DFT results

r²SCAN and r²SCAN+rVV10 gives Ba2SnSb2 (Cmc21) a wavenumber of the highest-lying longitudinal polar phonon of 169 cm⁻¹.

r²SCAN and r²SCAN+rVV10 predicts that ordered Hg0.5Cd0.5S (No. 156) has a wavenumber of the highest-lying longitudinal polar phonon of 297 cm⁻¹.

r2SCAN gives BaSrAg2Se2F2 (P4mm) a wavenumber of the highest-lying longitudinal polar phonon of 351 cm⁻¹.

r2SCAN gives chalcopyrite MgSiP2 a wavenumber of the highest-lying longitudinal polar phonon of 521 cm⁻¹.

PBEsol+U gives AgSnF6 (No. 2) a wavenumber of the highest-lying longitudinal polar phonon of 627 cm⁻¹.

r²SCAN and r²SCAN+rVV10 gives Cs2GeSe4 (No. 12) a wavenumber of the highest-lying longitudinal polar phonon of 343 cm⁻¹.

r2SCAN predicts that ScVO4 (P2/c) has a wavenumber of the highest-lying longitudinal polar phonon of 913 cm⁻¹.

r²SCAN and r²SCAN+rVV10 gives MgCl2·H2O (Pnma) a wavenumber of the highest-lying longitudinal polar phonon of 3668 cm⁻¹.

r²SCAN and HSE06 gives double perovskite Ba2LuRuO6 a wavenumber of the highest-lying longitudinal polar phonon of 715 cm⁻¹.

r²SCAN+U and HSE06 gives Rb4Fe2O5 (C2/c) a wavenumber of the highest-lying longitudinal polar phonon of 766 cm⁻¹.

r²SCAN+U and HSE06 predicts that FeAlCrO4 (C2/c) has a wavenumber of the highest-lying longitudinal polar phonon of 766 cm⁻¹.

r²SCAN and r²SCAN+rVV10 predicts that AlSiSe3 (No. 162) has a wavenumber of the highest-lying longitudinal polar phonon of 448 cm⁻¹.

r²SCAN and HSE06 gives GdBiO3 (No. 8) a wavenumber of the highest-lying longitudinal polar phonon of 632 cm⁻¹.

r²SCAN+U and HSE06 predicts that marokite (CaMn2O4) has a wavenumber of the highest-lying longitudinal polar phonon of 774 cm⁻¹.

r2SCAN predicts that ZnSiF6 (R-3) has a wavenumber of the highest-lying longitudinal polar phonon of 850 cm⁻¹.

r²SCAN and r²SCAN+rVV10 gives AgAl5Se8 (No. 111) a wavenumber of the highest-lying longitudinal polar phonon of 430 cm⁻¹.

r2SCAN predicts that CsGaH4 (No. 62) has a wavenumber of the highest-lying longitudinal polar phonon of 1857 cm⁻¹.

r²SCAN and r²SCAN+rVV10 predicts that BaAl2Te4 (P4/nbm) has a wavenumber of the highest-lying longitudinal polar phonon of 367 cm⁻¹.

r2SCAN predicts that Cu3VTe2S2 (No. 35) has a wavenumber of the highest-lying longitudinal polar phonon of 439 cm⁻¹.

r²SCAN and r²SCAN+rVV10 predicts that BaErAgSe3 (No. 63) has a wavenumber of the highest-lying longitudinal polar phonon of 199 cm⁻¹.

PBEsol+U predicts that SrRh2O6 (No. 162) has a wavenumber of the highest-lying longitudinal polar phonon of 603 cm⁻¹.

r2SCAN predicts that CaLaAl3O7 (No. 35) has a wavenumber of the highest-lying longitudinal polar phonon of 947 cm⁻¹.

r2SCAN gives LiIn(CN2)2 (No. 60) a wavenumber of the highest-lying longitudinal polar phonon of 2258 cm⁻¹.

r2SCAN predicts that NaSiBO4 (No. 173) has a wavenumber of the highest-lying longitudinal polar phonon of 1178 cm⁻¹.